a-InGaZnO₄, O atom (bonded to 3 In; 3.59 Å from the defect) at an O vacancy (charge +2; the missing O was bonded to 2 In, 1 Ga and 1 Zn; nearest metals In at 2.3 Å, In at 2.3 Å, Zn at 2.5 Å, Ga at 2.9 Å and Ga at 3.2 Å) by HSE06 on r2SCAN geometries (remark: such values missed their lab check; a learned potential made the glass) -> quadrupole coupling C_Q of ¹⁷O 5.55 MHz
amorphous multicomponent oxide with In, Ga and Zn cations in a mole ratio of 1:3:2, O atom (bonded to 2 Ga and 2 Zn; 2.84 Å from the defect) at interstitial H (charge +1; as a hydroxyl; nearest metals Zn at 2.4 Å, In at 2.5 Å, In at 2.8 Å, Ga at 2.9 Å and Zn at 2.9 Å) by HSE06 on r2SCAN geometries (remark: such values missed their lab check; a learned potential made the glass; the sign means little, as η is near 1) -> quadrupole coupling C_Q of ¹⁷O 2.41 MHz
gallium zinc oxide (amorphous, 5 Ga per 1 Zn), O atom (bonded to 3 Ga; 3.27 Å from the defect) at an O vacancy (charge 0; the missing O was bonded to 3 Ga; nearest metals Ga at 1.6 Å, Ga at 1.6 Å, Ga at 2.3 Å, Ga at 3.3 Å and Ga at 3.7 Å) by DFT (r2SCAN) (remark: such values missed their lab check; a learned potential made the glass) -> quadrupole coupling C_Q of ¹⁷O 6.11 MHz, field-gradient asymmetry η 0.20
gallium zinc oxide (amorphous, 1 Ga per 2 Zn), O atom (bonded to 1 Ga and 3 Zn; 2.84 Å from the defect) at an O vacancy holding one H (charge -1; as H on metal; the missing O was bonded to 2 Ga and 1 Zn; nearest metals Ga at 1.6 Å, Ga at 1.7 Å, Zn at 2.1 Å, Zn at 2.6 Å and Zn at 3.5 Å) by HSE06 on r2SCAN geometries (remark: such values missed their lab check; a learned potential made the glass; metals trap two of the electrons, and in HSE06 such forms are almost never as stable as charge +1) -> quadrupole coupling C_Q of ¹⁷O 1.81 MHz
amorphous In-Ga-Zn oxide (In:Ga:Zn = 3:1:2), O atom (bonded to 2 In and 1 Zn; to 3 In and 1 Zn without the defect; 2.73 Å from the defect) at an O vacancy holding one H (charge -1; as H on metal; the missing O was bonded to 3 In; nearest metals In at 1.5 Å, In at 2.2 Å, Ga at 2.5 Å, In at 2.7 Å and In at 3.5 Å) by DFT (r2SCAN) (remark: such values missed their lab check; a learned potential made the glass; it may ionize in a larger cell; metals trap two of the electrons, and in HSE06 such forms are almost never as stable as charge +1; includes a lasting rearrangement of the glass) -> quadrupole coupling C_Q of ¹⁷O 1.49 MHz, field-gradient asymmetry η 0.47
amorphous multicomponent oxide with In, Ga and Zn cations in a mole ratio of 5:1:3, O atom (bonded to 2 In, 1 Ga and 1 Zn; 3.41 Å from the defect) at interstitial H (charge +1; as a hydroxyl; nearest metals In at 2.5 Å, In at 2.6 Å, In at 2.7 Å, In at 2.7 Å and In at 3.0 Å) by HSE06 on r2SCAN geometries (remark: such values missed their lab check; a learned potential made the glass) -> quadrupole coupling C_Q of ¹⁷O -3.83 MHz
amorphous multicomponent oxide with In, Ga and Zn cations in a mole ratio of 2:1:3, O atom (bonded to 1 In and 3 Zn; 3.98 Å from the defect) at interstitial H (charge -1; as H on metal; nearest metals Zn at 1.7 Å, In at 2.0 Å, Zn at 3.0 Å, In at 3.0 Å and Zn at 3.5 Å) by LAK on r2SCAN geometries (remark: such values missed their lab check; a learned potential made the glass; usually not the lowest form at this charge) -> quadrupole coupling C_Q of ¹⁷O 2.96 MHz
amorphous multicomponent oxide with In, Ga and Zn cations in a mole ratio of 1:1:2, O atom (bonded to 1 In, 2 Ga and 1 Zn; to 1 In and 2 Ga without the defect; 3.40 Å from the defect) at an O vacancy holding one H (charge -1; as H on metal; the missing O was bonded to 1 In, 1 Ga and 2 Zn; nearest metals Zn at 2.1 Å, In at 2.3 Å, Zn at 2.3 Å, Ga at 2.5 Å and Ga at 3.4 Å) by HSE06 on r2SCAN geometries (remark: such values missed their lab check; a learned potential made the glass; metals trap two of the electrons, and in HSE06 such forms are almost never as stable as charge +1; includes a lasting rearrangement of the glass) -> quadrupole coupling C_Q of ¹⁷O 2.01 MHz